Formula & System & Method & Remark & Result \\
\hline
gas-phase dissociative ionization e⁻ + Se(OH)(OiPr) → Se(OiPr) + OH⁺ + 2 e⁻ & - & CCSD(T)//ωB97X-D3(BJ) & not checked against measurements & 0 K thermochemical limit for the reaction 15.81 eV \\
indium gallium oxide (amorphous, 3 In per 1 Ga) & O atom (bonded to 4 In; 3.62 Å from the defect) at an O vacancy holding two H (charge 0; as two H on metals; the missing O was bonded to 3 In; nearest metals In at 1.9 Å, In at 2.1 Å, In at 2.1 Å, In at 3.7 Å and In at 3.7 Å) & LAK on r2SCAN geometries & such values missed their lab check; a learned potential made the glass & ¹⁷O quadrupole coupling constant (C_Q) 2.85 MHz \\